Simulation summary

intermetallic Ta2BeNb3 (R-3m, No. 166) | PBEsol+SOC | average DOS within approximately ±0.2 eV of the Fermi level: 0.945 states/eV per atom
intermetallic V2NbMo (P4/mmm, No. 123) | MS0 | average DOS within approximately ±0.2 eV of the Fermi level: 1.303 states/eV per atom | avg. Fermi velocity v_F: 4.019 10⁵ m/s
Ga2NSb (Pmc21), +2.4% uniaxial strain along [100], other dimensions held | PBEsol | average DOS within approximately ±0.2 eV of the Fermi level: 0.209 states/eV per atom | strain energy per atom: 3.786 meV atom⁻¹ | σ (uniaxial, tension positive): 2.696 GPa
iron platinum (Amm2, No. 38) | r²SCAN+rVV10 | average DOS within approximately ±0.2 eV of the Fermi level: 0.563 states/eV per atom | spin polarization near E_F: -46.18 % | largest single-site spin moment (m_max): 3.222 μ_B [experiment: FePt (chemically ordered): ordered moment 2.8 μB (for Fe, neutron diffraction)]
Mg2Pd3Sb (magnesium palladium antimonide) (P-3m1, No. 164), (0001)-plane biaxial strain: -2.4% | OFR2 | average DOS within approximately ±0.2 eV of the Fermi level: 0.343 states/eV per atom | strain energy per atom: 13.64 meV atom⁻¹ | average in-plane stress (tensile positive): -5.595 GPa
SrAgSi (strontium silver silicide) (I-4m2, No. 119) | PBEsol | average DOS within approximately ±0.2 eV of the Fermi level: 0.600 states/eV per atom | Hill shear modulus: 23.82 GPa | aggregate Young's modulus Y (VRH): 62.63 GPa | stiffness matrix element C11: 82.94 GPa | stiffness matrix element C12: 31.47 GPa | stiffness matrix element C13: 46.30 GPa
TmBi2O4Br (P4/mmm, No. 123) | PBEsol+U | average DOS within approximately ±0.2 eV of the Fermi level: 0.655 states/eV per atom | spin polarization near E_F: -86.78 % | largest single-site spin moment (m_max): 1.816 μ_B
Ba2TiSnSe6 (Fm-3m) | v2-sregTM (remark: doubtful) | average DOS within approximately ±0.2 eV of the Fermi level: 0.361 states/eV per atom
HfMoS3Te (P3m1), at 2 GPa | rVV10 | average DOS within approximately ±0.2 eV of the Fermi level: 0.668 states/eV per atom
intermetallic MgNi2Al (P4/mmm, No. 123), [110] axis strained by +2.25%, remaining dimensions unchanged | HSE12s | average DOS within approximately ±0.2 eV of the Fermi level: 0.393 states/eV per atom | avg. Fermi velocity v_F: 6.769 10⁵ m/s | strain energy per atom: 4.198 meV atom⁻¹ | σ (uniaxial, tension positive): 4.570 GPa
intermetallic Fe4Al3 (I4/mmm, No. 139) | v2-sregTM | average DOS within approximately ±0.2 eV of the Fermi level: 0.450 states/eV per atom | spin polarization near E_F: 3.89 % | largest single-site spin moment (m_max): 2.408 μ_B
intermetallic MgAl5 (P1, No. 1) | AM05 | average DOS within approximately ±0.2 eV of the Fermi level: 0.400 states/eV per atom